* tetragonal chromium nitride [I4/mmm], [110] axis strained uniaxially by -2.4%: PBE mean transverse strain ε_trans 0.401 %
* cubic FePb2TaO6 [Fm-3m]: PBE (remark: not the ground state) D_calc 9.418 g cm⁻³, average nearest-neighbor distance ⟨d_NN⟩ 2.176 Å, unit cell dimension a 8.077 Å, mean Fe-site bond distance (CN = 6) 2.037 Å
* trigonal CuPtAsI [P3m1]: PBE ΔE_f 0.02 eV atom⁻¹
* trigonal Sn4S4Se3Te [P3m1], [11-20] axis strained uniaxially by +1%: PBE+D3(BJ) V/N 24.7 Å^3/atom
* InGaSe2Te [R3m], at 1 GPa: PBE+rVV10L DOS within ~0.2 eV of E_F 0.265 states/eV per atom
* tetragonal ordered Sn0.5Ge1.5Pb [I-4m2], biaxially strained by +1.5% in the (001) plane: PBE strain component in the direction normal to (001) -1.569 %
* V2WNb [Fm-3m]: PET-OMat-S (machine-learned potential) ΔE_f 0.00 eV atom⁻¹
* rhombohedral ZnCdSn2O6 [R3]: PBE electron effective mass m* 0.16 m₀